First-principles data

DFT-r2SCAN predicts that an O atom (bonded to 3 In; 2.62 Å from the defect) at an O vacancy (charge +2; the missing O was bonded to 2 In and 1 Ga; nearest metals Ga at 2.0 Å, In at 2.4 Å, Zn at 2.8 Å, Ga at 2.8 Å and In at 2.8 Å) in amorphous InGaZnO$_4$ with a low mass density of 4.75 g cm⁻³ (remark: not checked against measurements; a learned potential made the glass; includes a lasting rearrangement of the glass; without the cell's charged background, about 0.2 eV higher per unit of positive charge; with the core hole its sign may differ) has an initial-state O 1s binding-energy shift (relative to its element's mean in the defect-free film) of 0.48 eV and an initial-state O 1s binding-energy shift (relative to the same atom without the defect) of 0.69 eV.